Compound & Symmetry & System & Method & Calculated minimum vertical band gap [eV] \\
\hline
W2MoS5Te & Cm & - & LAK & 1.509 \\
Mg$_4$ZnCdS$_6$ & C2/m & under an applied pressure of 5 GPa & r²SCAN & 2.271 \\
Mg$_3$HgS$_4$ & P$\bar{4}$3m & -2.25% strain applied along the [001] axis & DD-r²SCANH & 3.497 \\
SnHf$_2$SiO$_8$ & Immm & constrained to the SnGe$_2$SiO$_8$ lattice & DFT-LDA & 2.555 \\